At the AM05 level, Zn substituting for Al (4-fold site) in a sheet of CuAl2S4 (1 in 8) shows a density of electronic states g(E) within roughly 0.4 eV on either side of the Fermi level of 0.361 states/eV per atom.
According to PBEsol+U, the Zn<sub>2</sub>SeTe (11-20) surface in P3m1 (slab thickness = 6.2 Å) has an ionization energy of 5.72 eV.
At the GGA-PBEsol level, Mg2Zn2SeTe3 in Pm shows an atomic volume of 29.0 A^3/atom.
At the PET-OMAD-S (machine-learned potential) level, GaAlAsBi in R3m shows a bulk modulus of 49 GPa.
At the r²SCAN+D3(BJ) level, Ti<sub>2</sub>Sn<sub>3</sub>Se<sub>10</sub> in C2/m shows an atomic volume of 24.7 A^3/atom.
According to GGA-PBE, Se substituting for P in MgCuP in Pnma (dopant: Se, 25%) has a calculated HOMO-LUMO energy gap ΔE<sub>HL</sub> of 0.000 eV.
According to r²SCAN, Pb substituting for Al (site 2 of 4) in InAl2N3 in P3m1 (6.25% Pb) has a unit-cell edge length a of 3.268 Å, a unit-cell edge length c of 16.07 Å, a doped-site bond distance d<sub>avg</sub>, averaged over the 4 nearest neighbours of 2.203 Å and a relative variation of the volume per atom of 2.760 %.
According to r²SCAN, Y3InP4 in Pm-3m has an atomic volume of 22.7 A^3/atom.
At the GGA-PBEsol level, vanadium substituting for Si (site 2 of 2) in HfZrSi<sub>2</sub>O<sub>8</sub> in Cm (dopant: V, 25%) shows a calculated max. energy gap near E<sub>F</sub> of 2.017 eV and a calculated HOMO-LUMO energy gap ΔE<sub>HL</sub> of 0.442 eV.
At the LDA level, V<sub>2</sub>CO in R-3m shows a formation enthalpy of -1.38 eV/atom.
At the r²SCAN level, Fe substituting for Pt in L10 PtPd in P4/mmm (under -0.75% of biaxial strain in the (001) plane, 25% Fe) shows a density of electronic states g(E) within roughly 0.4 eV on either side of the Fermi level of 1.051 states/eV per atom, a near-E<sub>F</sub> spin polarization of -34.35 %, a total magnetization of the cell of 5.738 Bohr magnetons and a max. atomic spin moment m<sub>s</sub> of 3.558 Bohr magnetons.
According to r²SCAN, the RuNiGe<sub>2</sub> (100) surface in P2<sub>1</sub> (slab thickness = 14.3 Å) has an electron work function of 4.46 eV.
At the GGA-PBEsol level, the Ba<sub>3</sub>LaAs<sub>2</sub> (100) surface in Immm (slab thickness = 7.0 Å) shows an E<sub>surf</sub> of 0.51 J m-2.
According to LDA, the Ni<sub>3</sub>Sn<sub>4</sub> (001) surface in C2/m (slab thickness = 5.0 Å) has a density of electronic states g(E) within roughly 0.2 eV on either side of the Fermi level of 0.722 states/eV per atom.
According to PBE+D3(BJ), Mo<sub>2</sub>S<sub>3</sub>Se in Pmn2<sub>1</sub> has a unit-cell edge length a of 3.179 Å, a cell length b of 12.29 Å and a unit-cell edge length c of 5.501 Å.
At the HSE06 level, the CdZnTe<sub>2</sub> (110) surface in I-42d (slab thickness = 11.1 Å) shows a calculated electronic band gap of 2.36 eV.
According to GGA-PBE, the AgBiS (010) surface in Pnma (slab thickness = 6.6 Å) has an E<sub>surf</sub> of 0.18 J m-2.
At the GGA-PBEsol level, the (11-20) surface of NiAs-type VP in P63/mmc (12.4 Å film) shows an electron work function of 4.49 eV.
According to GGA-PBE, Zn<sub>2</sub>GaAl<sub>3</sub>O<sub>8</sub> in R-3m has a unit-cell edge length a of 5.810 Å and a unit-cell edge length c of 14.40 Å.
According to GGA-PBE, the Cs<sub>2</sub>PtC<sub>2</sub> (11-20) surface in P-3m1 (slab thickness = 8.6 Å) has an E<sub>surf</sub> of 0.28 J m-2.
According to r²SCAN, Y substituting for Hf in Li<sub>6</sub>Hf<sub>2</sub>O<sub>7</sub> in C2/c (1 out of 4) has a total magnetization of the cell of 1 Bohr magnetons and a max. atomic spin moment m<sub>s</sub> of 0.245 Bohr magnetons.
According to r²SCAN+D3(BJ), a 2D sheet of In<sub>2</sub>TeSe in R3m (thickness 1 layer) (remark: doubtful: it includes the strain energy of another functional's geometry) has a formation enthalpy of -0.48 eV/atom.
According to r²SCAN, the (010) surface of Ga3AlN4 in Cm (6.4 Å film) has a conduction band minimum below the vacuum level of 3.72 eV.
At the r²SCAN+D3(BJ)+SOC level, WMoTe<sub>4</sub> in Pmn2<sub>1</sub> (remark: doubtful: it includes the strain energy of another functional's geometry) shows a formation enthalpy of -0.18 eV/atom.